First-principles data

hydroxylated α-cristobalite SiO2(101) (single silanols, 4.9 OH/nm²), band of the Hf-O stretch of OH bonded to Hf (mixed with the motion of the slab's own bonds; the highest in wavenumber of 3 such; one mode per cell) at the reacting site before the step Hf-O-H* + InMe3 → Hf-O-InMe2* + CH4 (earlier: HfCl4 binds at O-H and loses Cl as HCl, then H2O replaces the grafted group's Cl with OH, releasing HCl (three times)), 1.6 nm² surface cell by PBEsol (remark: not checked against measurements; less sure, as it couples to atoms that were held; rough, from few k-points) => infrared intensity per cell, sum of the two in-plane polarizations 100 km/mol